We ran r2SCAN meta-GGA on Cs$_2$HBr (space group R$\bar{3}$m, rhombohedral) and found that its net spin moment is 0.0 Bohr magnetons per atom.
When Ba$_3$Pb$_4$Te$_7$ (space group R3, rhombohedral) is calculated with r2SCAN+rVV10, the net spin moment is 0.0 Bohr magnetons per atom.
We ran r2SCAN+rVV10 on PdIF (space group Pc) and found that its net spin moment is 0.0 Bohr magnetons per atom.
When Ta2Ru5AlB2 (space group P4/mbm) is calculated with DFT (PBE), the net spin moment is 0.0 Bohr magnetons per atom.
We ran DFT (PBE) on KAuS (space group Cmcm) and found that its net spin moment is 0.0 Bohr magnetons per atom.
We ran r2SCAN+rVV10 on LiSrVO$_4$ (space group Cc, monoclinic) and found that its net spin moment is 0.0 Bohr magnetons per atom.
We ran r2SCAN+U on FeThBr$_6$ (space group C2/c, monoclinic) (remark: the magnetic order is undecided) and found that its net spin moment is 0.0 Bohr magnetons per atom.
When W$_4$MnB$_5$ (space group Cmcm, orthorhombic) is calculated with r2SCAN meta-GGA (remark: the magnetic order is undecided), the net spin moment is 0.0 Bohr magnetons per atom.
When RbCoCl$_3$ (space group P4/mmm, tetragonal) is calculated with r2SCAN+rVV10, the net spin moment is 0.0 Bohr magnetons per atom.
We ran HSE06 hybrid DFT on Cs2SnF6 (space group P-3m1) and found that its net spin moment is 0.0 Bohr magnetons per atom.
When BiInO3 (space group Pnma) is calculated with HSE06+D3, the net spin moment is 0.0 Bohr magnetons per atom.
When Ba$_2$BiNbO$_6$ (space group R3, rhombohedral) is calculated with DFT (PBE), the net spin moment is 0.0 Bohr magnetons per atom.
When Cr$_2$AsO$_6$ (space group P4$_2$/mnm, tetragonal) is calculated with r2SCAN meta-GGA, the net spin moment is 0.6 Bohr magnetons per atom.
We ran r2SCAN+U on Li$_2$CrV$_3$O$_8$ (space group C2/m, monoclinic) and found that its net spin moment is 0.1 Bohr magnetons per atom.
We ran r2SCAN+U on KFeAs$_2$O$_7$ (space group P2$_1$, monoclinic) and found that its net spin moment is 0.0 Bohr magnetons per atom.
We ran r2SCAN meta-GGA on Ho6IrAu2 (space group P-62m) (remark: 4f moments left out) and found that its net spin moment is 0.0 Bohr magnetons per atom.
When Cs$_2$VBr$_4$ (space group Imma, orthorhombic) is calculated with r2SCAN+U, the net spin moment is 0.0 Bohr magnetons per atom.
We ran r2SCAN meta-GGA on CoNi$_5$Ir (space group Cm, monoclinic) and found that its net spin moment is 0.9 Bohr magnetons per atom.
When NaTl$_2$FeCl$_6$ (space group Fm$\bar{3}$m, cubic) is calculated with r2SCAN+rVV10, the net spin moment is 0.0 Bohr magnetons per atom.
When NaCuZnTe2 (space group R3m) is calculated with r2SCAN meta-GGA, the net spin moment is 0.0 Bohr magnetons per atom.
We ran r2SCAN meta-GGA on GdCrRu$_4$Si$_3$ (space group P4/nmm, tetragonal) and found that its net spin moment is 0.0 Bohr magnetons per atom.
When CoRuP (space group P4/nmm, tetragonal) is calculated with r2SCAN meta-GGA, the net spin moment is 0.6 Bohr magnetons per atom.
When Cr2NiSb3 (space group R32) is calculated with r2SCAN meta-GGA, the net spin moment is 0.0 Bohr magnetons per atom.
When Li$_2$CrCl$_4$ (space group Fdd2, orthorhombic) is calculated with r2SCAN+U, the net spin moment is 0.6 Bohr magnetons per atom.
We ran DFT (PBE) on silica sodalite (SiO$_2$) (space group Im$\bar{3}$m, cubic) and found that its net spin moment is 0.0 Bohr magnetons per atom.
We ran DFT (PBE) on CsBr (space group Cmcm) and found that its net spin moment is 0.0 Bohr magnetons per atom.
When Cu$_2$Nb$_3$S$_6$ (space group Cm, monoclinic) is calculated with r2SCAN meta-GGA, the net spin moment is 0.0 Bohr magnetons per atom.
When ordered Zr$_{0.2}$Ti$_{0.8}$N (space group R$\bar{3}$m, rhombohedral) is calculated with r2SCAN meta-GGA, the net spin moment is 0.0 Bohr magnetons per atom.
We ran r2SCAN+rVV10 on Fe$_2$(OH)$_3$Cl (space group Pm, monoclinic) and found that its net spin moment is 0.9 Bohr magnetons per atom.
When WCl$_3$ (space group Pm$\bar{3}$m, cubic) is calculated with r2SCAN+rVV10, the net spin moment is 0.0 Bohr magnetons per atom.
We ran HSE06 hybrid DFT on β-RbCuC$_2$ and found that its net spin moment is 0.0 Bohr magnetons per atom.
When Sr5Sb3Cl (space group P63/mcm) is calculated with DFT (PBE), the net spin moment is 0.0 Bohr magnetons per atom.